Simulation summary

Calculations on Ti2Sn (space group P63/mmc) with PBEsol yield an electronic density of states near the Fermi level (within about 0.4 eV) of 0.903 states/eV per atom.

With HSEsol, we obtain for a neutral Al-on-Cu antisite in Ru2CuAl3 (space group P4/mmm) (24-atom cell) an electronic density of states near the Fermi level (within about 0.4 eV) of 0.220 states/eV per atom.

With r2SCAN+SOC, we obtain for an Al$_{6}$AuGe$_{4}$La$_{2}$(10$\bar{1}$1) slab (space group R$\bar{3}$m) (thickness t = 3.7 Å) a vacuum work function of 4.22 eV.

With HSE06, we obtain for a neutral O vacancy (site 2 of 2) in BaSrW2O8 (space group I-4m2) (36-atom cell, from the pure elements) a formation energy E$_{f}$ of 5.00 eV.

Calculations on a Fe$_{2}$Ru$_{2}$V$_{3}$(0001) slab (space group R$\bar{3}$m) (thickness t = 11.8 Å) with PBEsol (remark: doubtful) yield an electronic density of states near the Fermi level (within about 0.2 eV) of 1.063 states/eV per atom, a spin polarization near the Fermi level of -18.17 % and a maximum local spin moment of 1.954 Bohr magnetons.

Calculations on a 2D sheet of CoPt$_{3}$Se$_{8}$ (space group R$\bar{3}$m) (layer number N = 1) with r2SCAN+rVV10 yield a vacuum work function of 5.81 eV.

With BEEF-vdW, we obtain for AlB2-type B$_{2}$V (space group P6/mmm) an electronic density of states near the Fermi level (within about 0.4 eV) of 0.409 states/eV per atom.

Calculations on a sheet of SbTeBr (space group P3m1) (1 layer) with LAK (remark: doubtful) yield a conduction band minimum below the vacuum level of 4.77 eV.

With PBEsol, we obtain for a Mo$_{2}$Ta$_{3}$W(100) slab (space group Cmmm) (thickness t = 6.9 Å) a surface energy of 3.01 J m⁻².

With r2SCAN, we obtain for the point defect Va$_{\mathrm{Ga}}$[0] in Co$_{2}$FeGa (space group P4/mmm) (32-atom simulation cell) an electronic density of states near the Fermi level (within about 0.4 eV) of 0.518 states/eV per atom, a spin polarization near the Fermi level of -38.45 %, a total spin moment per cell of 46.76 Bohr magnetons and a maximum local spin moment of 3.055 Bohr magnetons.

Calculations on the point defect N$_{\mathrm{i}}$[0] in CoMg (space group Fd$\bar{3}$m) (24-atom simulation cell) with HSE06 (remark: doubtful) yield a total spin moment per cell of 22.09 Bohr magnetons.

Calculations on InSr$_{3}$Zn (space group Cmcm) with r2SCAN yield an electronic density of states near the Fermi level (within about 0.2 eV) of 0.622 states/eV per atom.

With LDA, we obtain for BrTeY (space group Pmmn) (remark: without LO-TO splitting) an ω$_{max}$(Γ) of 205 cm⁻¹.

Calculations on Co substituting for Pd in L12 PdCu3 (space group Pm-3m) (1 in 8) with PBEsol yield an a-axis lattice constant of 3.642 Å, an average of the 12 shortest interatomic distances from the doping site of 2.532 Å and a relative change in volume per atom of -0.981 %.

With rVV10, we obtain for the point defect Cl$_{\mathrm{Se}}$ (next to 1 Pt and 2 Sn) in PtSe$_{8}$Sn$_{2}$V (space group P2/m) (site fraction 1/16) an electronic density of states near the Fermi level (within about 0.4 eV) of 0.410 states/eV per atom, a spin polarization near the Fermi level of 45.94 %, a total spin moment per cell of 3.341 Bohr magnetons and a maximum local spin moment of 1.558 Bohr magnetons.

With PBEsol, we obtain for Au substituting for Sn in SnAl4O7 (space group Pmn21) (1 in 4) a total spin moment per cell of 1 Bohr magnetons and a maximum local spin moment of 0.351 Bohr magnetons.